| Compound | Space group | Method | Remark | net magnetic moment μ [Bohr magnetons per atom] |
|---|---|---|---|---|
| CsYZnTe3 | R3m | r2SCAN meta-GGA | - | 0.0 |
| monoclinic V5Mo3MnSn | Cm, monoclinic | DFT (PBE) | - | 0.0 |
| orthorhombic Li4HgAs2 | Ima2, orthorhombic | r2SCAN meta-GGA | - | 0.0 |
| orthorhombic AgTaO3 | Pnma, orthorhombic | r2SCAN meta-GGA | - | 0.0 |
| Zr3Ni3Sb4 | I-43d | r²SCAN+rVV10 | - | 0.0 |
| monoclinic PtRh2O4 | P2/c, monoclinic | r2SCAN meta-GGA | - | 0.0 |
| Li3V2O5 | P1 | r²SCAN+U | - | 0.0 |
| Li5Nd3C2 | P4/mmm | r²SCAN+rVV10 | 4f moments left out | 0.0 |
| Ba5SrO2(CO4)2 | P21 | r2SCAN meta-GGA | - | 0.0 |
| Cs2NaBiO4 | P21/m | DFT (PBE) | - | 0.0 |
| K3ScV2O8 | P-3m1 | r²SCAN+rVV10 | - | 0.0 |
| orthorhombic V5OF8 | Immm, orthorhombic | r²SCAN+U | the magnetic order is undecided | 0.2 |